First-principles data

## bare W(110), surface W atom (bonded to H and 10 W; level with the adsorbate-free surface's top heavy atom; one of 3 alike) beside reacted HF (split into F (on W) and H (on W)), coverage 0.88 per nm²
PBEsol ΔSCF on r²SCAN+rVV10 geometries results
remark: its lab check passed, but had no case like this; other products may be lower
W 4f7/2 XPS peak position on a Fermi-referenced binding-energy scale calibrated with one measured line: 31.22 eV
W 4f7/2 chemical shift referenced to the substrate's own W 4f7/2 line: -0.17 eV